Relaxed structures from a DFT study of CH3CH adsorbed on Al/Ru-terminated RuAl(110)

They can include metastable forms and reference structures, such as a clean host or a free molecule. Learned potentials proposed many of the starting structures, and made any amorphous part.

A slab (Al32C2H4Ru32), relaxed in rev-vdW-DF2 with the first 32 atoms held:
70
Lattice="10.3674 0 0 -3.4558 9.7744 0 0 0 22.5" pbc="T T F"
Ru 0.864 1.222 6
Al 3.456 1.222 6
Ru 6.048 1.222 6
Al 8.639 1.222 6
Al 0 3.665 6
Ru 2.592 3.665 6
Al 5.184 3.665 6
Ru 7.776 3.665 6
Ru -0.864 6.109 6
Al 1.728 6.109 6
Ru 4.32 6.109 6
Al 6.912 6.109 6
Al -1.728 8.553 6
Ru 0.864 8.553 6
Al 3.456 8.553 6
Ru 6.048 8.553 6
Al 0 0 8.116
Ru 2.592 0 8.116
Al 5.184 0 8.116
Ru 7.776 0 8.116
Ru -0.864 2.444 8.116
Al 1.728 2.444 8.116
Ru 4.32 2.444 8.116
Al 6.912 2.444 8.116
Al -1.728 4.887 8.116
Ru 0.864 4.887 8.116
Al 3.456 4.887 8.116
Ru 6.048 4.887 8.116
Ru -2.592 7.331 8.116
Al 0 7.331 8.116
Ru 2.592 7.331 8.116
Al 5.184 7.331 8.116
Ru 0.853 1.224 10.217
Al 3.461 1.213 10.201
Ru 6.044 1.226 10.208
Al 8.633 1.209 10.176
Ru 2.588 3.667 10.216
Al 5.184 3.672 10.215
Ru 7.782 3.66 10.209
Ru -0.86 6.101 10.214
Al 1.726 6.089 10.237
Ru 4.313 6.115 10.211
Al 6.902 6.11 10.204
Ru 0.879 8.546 10.199
Al -1.716 8.555 10.212
Al 3.466 8.561 10.229
Ru 6.059 8.554 10.209
Al 0.001 3.667 10.255
Ru 7.831 0.091 12.307
Al 1.793 2.397 12.264
Ru 4.337 2.422 12.297
Al 3.46 4.88 12.338
Ru 6.036 4.919 12.304
Al 8.593 4.908 12.271
Al -0.007 7.317 12.315
Ru 2.586 7.329 12.305
Ru 7.759 7.336 12.292
Al 5.157 7.378 12.348
Al -3.407 9.768 12.337
Ru -0.811 9.752 12.298
Al 1.783 9.763 12.342
Ru 9.466 2.438 12.419
Al 6.887 2.491 12.353
Ru 0.87 4.83 12.479
C 0.423 3.198 13.805
H 0.492 5.42 14.222
H 1.134 2.479 14.282
C 0.246 4.364 14.73
H -0.787 4.516 15.074
H 0.945 4.357 15.58

A slab (Al32C2H4Ru32), relaxed in rev-vdW-DF2 with the first 32 atoms held:
70
Lattice="10.3674 0 0 -3.4558 9.7744 0 0 0 22.5" pbc="T T F"
Ru 0.864 1.222 6
Al 3.456 1.222 6
Ru 6.048 1.222 6
Al 8.639 1.222 6
Al 0 3.665 6
Ru 2.592 3.665 6
Al 5.184 3.665 6
Ru 7.776 3.665 6
Ru -0.864 6.109 6
Al 1.728 6.109 6
Ru 4.32 6.109 6
Al 6.912 6.109 6
Al -1.728 8.553 6
Ru 0.864 8.553 6
Al 3.456 8.553 6
Ru 6.048 8.553 6
Al 0 0 8.116
Ru 2.592 0 8.116
Al 5.184 0 8.116
Ru 7.776 0 8.116
Ru -0.864 2.444 8.116
Al 1.728 2.444 8.116
Ru 4.32 2.444 8.116
Al 6.912 2.444 8.116
Al -1.728 4.887 8.116
Ru 0.864 4.887 8.116
Al 3.456 4.887 8.116
Ru 6.048 4.887 8.116
Ru -2.592 7.331 8.116
Al 0 7.331 8.116
Ru 2.592 7.331 8.116
Al 5.184 7.331 8.116
Ru 0.857 1.228 10.209
Al 3.449 1.216 10.225
Ru 6.049 1.222 10.202
Al 8.634 1.222 10.219
Al 5.168 3.647 10.173
Al 0.005 3.664 10.212
Ru 2.588 3.667 10.207
Ru 7.773 3.673 10.221
Ru -0.877 6.111 10.22
Al 1.726 6.105 10.219
Ru 4.325 6.111 10.225
Al 6.907 6.106 10.217
Ru 0.873 8.548 10.204
Ru 6.055 8.542 10.227
Al -1.705 8.583 10.181
Al 3.453 8.56 10.212
Al 5.143 0.019 12.338
Ru 7.743 0.004 12.31
Al 10.314 0.031 12.329
Al 6.928 2.439 12.343
Ru -0.85 2.451 12.31
Ru 4.346 2.477 12.293
Al -1.681 4.862 12.326
Ru 0.877 4.859 12.309
Al 0.037 7.295 12.33
Ru 2.59 7.345 12.306
Al 5.142 7.37 12.334
Al 1.76 2.408 12.351
Al 3.445 4.897 12.351
Ru 6.064 4.911 12.393
Ru -2.584 7.331 12.407
Ru -0.902 9.708 12.364
H -2.04 8.749 13.417
C 6.874 6.144 13.643
C 6.806 6.075 15.137
H 6.223 5.208 15.488
H 6.341 6.994 15.533
H 7.823 6.01 15.558

A slab (Al32C2H4Ru32), relaxed in rev-vdW-DF2 with the first 32 atoms held:
70
Lattice="10.3674 0 0 -3.4558 9.7744 0 0 0 22.5" pbc="T T F"
Ru 0.864 1.222 6
Al 3.456 1.222 6
Ru 6.048 1.222 6
Al 8.639 1.222 6
Al 0 3.665 6
Ru 2.592 3.665 6
Al 5.184 3.665 6
Ru 7.776 3.665 6
Ru -0.864 6.109 6
Al 1.728 6.109 6
Ru 4.32 6.109 6
Al 6.912 6.109 6
Al -1.728 8.553 6
Ru 0.864 8.553 6
Al 3.456 8.553 6
Ru 6.048 8.553 6
Al 0 0 8.116
Ru 2.592 0 8.116
Al 5.184 0 8.116
Ru 7.776 0 8.116
Ru -0.864 2.444 8.116
Al 1.728 2.444 8.116
Ru 4.32 2.444 8.116
Al 6.912 2.444 8.116
Al -1.728 4.887 8.116
Ru 0.864 4.887 8.116
Al 3.456 4.887 8.116
Ru 6.048 4.887 8.116
Ru -2.592 7.331 8.116
Al 0 7.331 8.116
Ru 2.592 7.331 8.116
Al 5.184 7.331 8.116
Ru 0.862 1.225 10.213
Al 3.462 1.217 10.199
Ru 6.049 1.22 10.202
Al 8.638 1.214 10.193
Ru 2.588 3.666 10.213
Al 5.184 3.662 10.217
Ru 7.782 3.669 10.213
Ru -0.865 6.102 10.213
Al 1.735 6.113 10.193
Ru 4.318 6.104 10.213
Al 6.901 6.117 10.209
Al -1.725 8.553 10.217
Ru 0.866 8.552 10.202
Al 3.458 8.551 10.232
Ru 6.051 8.556 10.213
Al -0.003 3.667 10.252
Ru 2.628 0.01 12.299
Ru 7.818 0.057 12.308
Al 1.753 2.426 12.286
Ru 4.322 2.406 12.299
Al 6.892 2.466 12.333
Al 3.47 4.855 12.341
Ru 6.041 4.902 12.304
Al 8.596 4.917 12.285
Al -0.027 7.342 12.333
Ru 2.552 7.271 12.308
Ru 7.759 7.332 12.303
Al 1.779 9.738 12.331
Al -3.421 9.772 12.34
Ru -0.867 2.457 12.411
Ru 0.851 4.885 12.411
Al 5.147 7.357 12.351
C 0.408 3.377 13.805
H 1.266 2.766 14.214
H -1.141 4.506 14.896
C -0.272 3.858 15.087
H -0.619 2.997 15.687
H 0.441 4.425 15.713

A slab (Al32C2H4Ru32), relaxed in rev-vdW-DF2 with the first 32 atoms held:
70
Lattice="10.3674 0 0 -3.4558 9.7744 0 0 0 22.5" pbc="T T F"
Ru 0.864 1.222 6
Al 3.456 1.222 6
Ru 6.048 1.222 6
Al 8.639 1.222 6
Al 0 3.665 6
Ru 2.592 3.665 6
Al 5.184 3.665 6
Ru 7.776 3.665 6
Ru -0.864 6.109 6
Al 1.728 6.109 6
Ru 4.32 6.109 6
Al 6.912 6.109 6
Al -1.728 8.553 6
Ru 0.864 8.553 6
Al 3.456 8.553 6
Ru 6.048 8.553 6
Al 0 0 8.116
Ru 2.592 0 8.116
Al 5.184 0 8.116
Ru 7.776 0 8.116
Ru -0.864 2.444 8.116
Al 1.728 2.444 8.116
Ru 4.32 2.444 8.116
Al 6.912 2.444 8.116
Al -1.728 4.887 8.116
Ru 0.864 4.887 8.116
Al 3.456 4.887 8.116
Ru 6.048 4.887 8.116
Ru -2.592 7.331 8.116
Al 0 7.331 8.116
Ru 2.592 7.331 8.116
Al 5.184 7.331 8.116
Ru 0.871 1.225 10.213
Ru 6.044 1.223 10.213
Al 8.64 1.218 10.217
Al -0.011 3.673 10.209
Ru 2.591 3.658 10.213
Al 5.191 3.669 10.193
Ru 7.774 3.66 10.213
Ru -0.86 6.112 10.213
Al 1.731 6.109 10.217
Ru 4.322 6.108 10.202
Al 6.914 6.107 10.232
Al -1.729 8.545 10.193
Al 3.463 8.548 10.199
Ru 0.862 8.556 10.213
Ru 6.049 8.551 10.202
Al 3.453 1.223 10.252
Al 10.349 0.022 12.333
Al 6.926 2.411 12.341
Al 1.685 2.473 12.285
Ru 9.497 2.458 12.304
Ru 6.009 4.827 12.308
Ru 0.848 4.888 12.303
Al 3.429 4.897 12.333
Al 0.036 7.328 12.34
Ru 2.629 7.34 12.299
Al 5.236 7.294 12.331
Ru -2.549 7.387 12.308
Ru 4.323 9.737 12.299
Al 1.755 9.756 12.286
Ru 2.591 0.012 12.411
Ru 4.308 2.441 12.41
Al 8.604 4.912 12.351
C 3.868 0.932 13.804
H 4.729 0.321 14.211
H 2.314 2.047 14.9
C 3.192 1.411 15.088
H 2.861 0.549 15.696
H 3.902 1.99 15.705
